formula & case & theory & remark & energy relative to its polar form at -2 V/nm [meV per 10-atom cell] & energy relative to its polar form at -1 V/nm [meV per 10-atom cell] & energy relative to its polar form at -0.4 V/nm [meV per 10-atom cell] & energy relative to its polar form at 0 V/nm [meV per 10-atom cell] & energy relative to its polar form at 0.4 V/nm [meV per 10-atom cell] & energy relative to its polar form at 1 V/nm [meV per 10-atom cell] \\
\hline
CuInP2S6-type monolayer of AgBiP2Se6 at the transition state of uniform reversal with its dipole like the polar form's & dipole pointing up, out-of-plane field D/ε0, positive pointing up, clamped ions & r2SCAN+rVV10 & not checked against measurements & -1.65 & -0.26 & 0.56 & 1.11 & 1.64 & 2.44 \\